HSE06 predicts that GeSi₂N₄ (space group P2₁/m, no. 11) has a calculated electronic band gap of 4.92 eV.